Simulation summary

With PBEsol, we obtain for Cs2MgSi (Cmcm) a bulk modulus of 13 GPa. With PBEsol, we obtain for BaRu2SbP (I4mm) a bulk modulus of 79 GPa. Calculations on MgCd4Zn2Te7 (Imm2) with PET-MAD-S 1.6 (machine-learned potential) yield a bulk modulus of 40 GPa. Calculations on InSc3O6 (Cm, No. 8) with SevenNet-0 (machine-learned potential) yield a bulk modulus of 137 GPa. Calculations on TaVO4 (Pmc21) with PBEsol yield a bulk modulus of 88 GPa. With PBEsol, we obtain for TiBi (P213, No. 198) (on the lattice of ZrBi) a bulk modulus of 52 GPa. Calculations on Fe3Ir (P4/mmm) with PBEsol yield a bulk modulus of 226 GPa. With LDA, we obtain for L12 VRh3 a bulk modulus of 303 GPa.